First-principles data

- 3C-carborundum (F-43m), missing carbon atom, total magnetic moment 0 μB for q = +2 and 1 μB for q = +1: HISS (remark: this method missed its lab check) (+/2+) level relative to the valence band maximum 2.12 eV, (+/2+) level's depth below the conduction band minimum 0.64 eV
- Bi3SbTe6 (R-3m), sodium interstitial defect, alloy with an ordered atomic arrangement: DD-RSH-CAM + a hydrogenic model with r2SCAN's band mass (remark: a lower state may be missing; spin-orbit coupling matters here, and is left out; this method missed its lab check) (0/+) level relative to the valence band maximum 0.56 eV, donor ionization energy (0/+) 0.00 eV
- YAG (Y3Al5O12) (Ia-3d), Ce on Al's site, on the 16a site with 6 O neighbours at a mean 1.92 Å: DD-RSH-CAM (remark: less sure for a partly filled d or f shell; the host's gap may be too wide; not checked against measurements) (0/+) level relative to the valence band maximum 5.00 eV, donor ionization energy (0/+) 3.08 eV
- α-quartz silicon dioxide (P3_221), aluminum incorporated on the silicon sublattice neighboring arsenic incorporated on the silicon sublattice, energetically preferred configuration in each charge state: HSE06 (remark: the pair may not be bound; not checked against measurements) (2-/0) level relative to the valence band maximum 5.42 eV, pressure dependence of the (0/-2) level above EV, d(ET − EV)/dP 70 meV/GPa, pressure coefficient of the (0/-2) transition level relative to the conduction band, as depth below the CBM 36 meV/GPa
- cubic diamond (carbon), oxygen on a lattice site neighboring sulfur on a lattice site, energetically preferred configuration in each charge state: DD-r2SCAN (+/2+) level relative to the valence band maximum 1.27 eV, pressure dependence of the (+2/+1) level above EV, d(ET − EV)/dP 8 meV/GPa, pressure coefficient of the (+2/+1) transition level relative to the conduction band, as depth below the CBM -3 meV/GPa
- anatase (titania), manganese incorporated on the titanium sublattice, total magnetic moment 2 μB for q = +1 and 3 μB for q = 0: r²SCAN (remark: the same atoms are lower as another defect; the spin is unsure; may be a broken-symmetry spin state; the host itself traps this carrier about as well; this method missed its lab check) (0/+) level relative to the valence band maximum 0.07 eV, donor ionization energy (0/+) 2.45 eV
- beta-trisilicon tetranitride (P6_3/m), antisite silicon on the nitrogen sublattice neighboring a hydrogen interstitial defect, N site, CN = 3 (Si), d_avg = 1.73 Å, M = 0 μB (q = +2), 1 μB (q = +1), metastable at q = +1: HISS (remark: one charge is never the lowest (negative U); the pair isn't bound at some charges; this method missed its lab check) (+/2+) level relative to the valence band maximum 3.53 eV, (+/2+) level's depth below the conduction band minimum 3.09 eV
- In on Si's site in free-standing monolayer WSi2N4: dielectric-dependent range-separated hybrid r2SCAN (remark: an unsure charge correction; such values missed their lab check) (2-/-) level relative to the valence band maximum 2.96 eV, (2-/-) level's depth below the conduction band minimum 0.30 eV, vacuum-referenced (-1/-2) charge transition level -2.83 eV
- WO3 (tungstic oxide) (P2_1/c), rhodium incorporated on the tungsten sublattice: DD-RSH-CAM (remark: less sure for a partly filled d or f shell; a charge may not be stable) acceptor ionization energy (-/0) 1.94 eV, (-/0) level's depth below the conduction band minimum 1.92 eV, (2-/-) level relative to the valence band maximum 1.95 eV, (2-/-) level's depth below the conduction band minimum 1.91 eV
- wurtzite CdS (P63mc), Bi on Cd's site: DD-RSH-CAM (remark: spin-orbit coupling matters here, and is left out; a charge may not be stable) (+/2+) level relative to the valence band maximum 0.28 eV, (+/2+) level's depth below the conduction band minimum 2.53 eV
- Cl on S's site beside Cl on S's site across the layer in free-standing monolayer 2H-WS2: rev-vdW-DF2 (remark: such values missed their lab check) acceptor ionization energy (-/0) 1.84 eV, (-/0) level's depth below the conduction band minimum 0.02 eV, vacuum-referenced (0/-1) charge transition level -4.09 eV
- rocksalt lead(II) selenide (Fm-3m), sodium incorporated on the lead sublattice: HSE06 + a hydrogenic model with r2SCAN's band mass (remark: spin-orbit coupling matters here, and is left out; this method missed its lab check) acceptor ionization energy (-/0) 0.00 eV, (-/0) level's depth below the conduction band minimum 0.72 eV
- zinc-blende GaP (F-43m), vacancy of Ga, net spin 3 μB at charge 0 and 2 μB at charge -1: r²SCAN (remark: the spin is unsure; this method missed its lab check) acceptor ionization energy (-/0) 0.30 eV, (-/0) level's depth below the conduction band minimum 1.55 eV
- GaN (gallium(III) nitride), cadmium incorporated on the gallium sublattice neighboring cadmium incorporated on the gallium sublattice, energetically preferred configuration in each charge state: r²SCAN (remark: not checked against measurements) acceptor ionization energy (-/0) 0.33 eV, pressure dependence of the (0/-1) level above EV, d(ET − EV)/dP 2 meV/GPa, pressure coefficient of the (0/-1) transition level relative to the conduction band, as depth below the CBM 33 meV/GPa
- monoclinic zirconium oxide, aluminum incorporated on the zirconium sublattice neighboring germanium incorporated on the zirconium sublattice, energetically preferred configuration in each charge state: HSE06 (remark: its two charges lie on unlike sites or axes; not checked against measurements) (3-/-) level relative to the valence band maximum 3.92 eV, pressure dependence of the (-1/-3) level above EV, d(ET − EV)/dP 36 meV/GPa, pressure coefficient of the (-1/-3) transition level relative to the conduction band, as depth below the CBM -39 meV/GPa
- HfZrO4 (hafnium zirconate) (Pc), lanthanum incorporated on the zirconium sublattice neighboring a hydrogen interstitial defect, ordered alloy, lowest-energy configuration for each charge state: HSE06 (remark: not checked against measurements) (2-/0) level relative to the valence band maximum 3.86 eV, pressure dependence of the (0/-2) level above EV, d(ET − EV)/dP 3 meV/GPa, pressure coefficient of the (0/-2) transition level relative to the conduction band, as depth below the CBM 8 meV/GPa